r²SCAN run on BaNiIn6 (P4/mmm) finished: formation energy = -0.35 eV per atom
r2SCAN+rVV10 run on sodium radium phosphide Na₂RaP₂ (No. 139) finished: formation energy = -0.73 eV per atom
r2SCAN+rVV10 run on Rb4K3LiBr8 (R-3m) finished: formation energy = -1.91 eV per atom
r2SCAN+rVV10 run on barium yttrium telluride BaY₂Te₄ (No. 62) finished: formation energy = -1.85 eV per atom
r2SCAN+U run on cesium manganese indium fluoride Cs₂Mn₃InF₁₂ (No. 166) finished: formation energy = -2.97 eV per atom
r²SCAN run on intermetallic CaCu₂In₉ (No. 141) finished: formation energy = -0.05 eV per atom
r²SCAN run on palladium silver selenide Pd₁₄AgSe (No. 38) finished: formation energy = 0.00 eV per atom
r²SCAN run on Ti3C2As (P63/mmc) finished: formation energy = -1.01 eV per atom
r2SCAN+U run on lithium cerium lutetium fluoride Li₂CeLuF₈ (No. 82) finished: formation energy = -4.01 eV per atom
r²SCAN run on strontium cerium zirconium oxide Sr₂CeZrO₆ (No. 14) finished: formation energy = -3.50 eV per atom
r²SCAN run on plutonium nickel gallium silicide Pu₂Ni₄GaSi₃ (No. 115) finished: formation energy = -0.68 eV per atom
r²SCAN run on titanium niobium boride Ti₂NbB₄ (No. 71) finished: formation energy = -0.95 eV per atom
r²SCAN run on rubidium plutonium oxide Rb₃Pu₂O₇ (No. 139) finished: formation energy = -2.54 eV per atom
r²SCAN run on cubic SnP₂O₇ (No. 205) finished: formation energy = -2.19 eV per atom
r²SCAN run on RbBi₃O₄Cl₂ (No. 38) finished: formation energy = -1.51 eV per atom
r²SCAN run on lanthanum rhodium gold nitride La₈Rh₃Au₃N (No. 166) finished: formation energy = -0.83 eV per atom
r²SCAN run on intermetallic Mg₂ZrZn₃ (No. 123) finished: formation energy = -0.18 eV per atom
r²SCAN run on intermetallic Ca₂MgAu₂ (No. 127) finished: formation energy = -0.71 eV per atom
r²SCAN run on intermetallic Ca₅Au₁₀Cd₂ (No. 64) finished: formation energy = -0.71 eV per atom
r2SCAN+U run on potassium thallium plutonium oxide K₂TlPu₃O₁₂ (No. 166) finished: formation energy = -2.17 eV per atom
r²SCAN run on Ca₃TeO₆ (No. 146) finished: formation energy = -2.59 eV per atom
r²SCAN run on intermetallic NbVMoRu (No. 99) finished: formation energy = -0.24 eV per atom
r²SCAN run on Ti₂NiIr₂AuAl₂ (No. 115) finished: formation energy = -0.75 eV per atom
r²SCAN run on Nb5Si4 (P41212) finished: formation energy = -0.65 eV per atom